First-principles data

| compound | symmetry | case | functional | result |
|---|---|---|---|---|
| PdIr2Cr3Zr6 | Cmmm | - | r2SCAN | mean atomic volume 17.7 Å3/atom |
| Ir4P4Te3S | R3 | +3% (0001) biaxial strain | PBEsol | mean atomic volume 18.1 Å3/atom |
| Nb3Mo2Ru | P4/mmm | - | PBEsol | density of electronic states g(E) within roughly 0.4 eV on either side of the Fermi level 0.642 states/eV per atom; ω_max(Γ) of the simulation cell 257.4 cm^-1 |
| Cu2ScCaGe2 | P-3m1 | - | MACE-MPA-0 (machine-learned potential) | bulk modulus K 67 GPa |
| LaSbO4 | I41/a | - | HSE06 | formation energy -2.38 eV/atom |
| CaRuO4 | I41/a | -0.5% biaxial strain in the (001) plane | HSE06 | calculated min. direct gap 2.197 eV; highest spin magnetic moment among all atomic sites 0.949 μ_B; strain energy 0.338 meV per atom; direction-averaged in-plane stress σip (positive for tension) -0.824 GPa |
| GaCuPdTi | F-43m | - | r2SCAN | density of electronic states g(E) within roughly 0.2 eV on either side of the Fermi level 0.435 states/eV per atom; Fermi-surface average of vF 3.580 10⁵ m/s |
| CoCaPH | R-3m | - | SOGGA11 | density of electronic states g(E) within roughly 0.2 eV on either side of the Fermi level 0.805 states/eV per atom |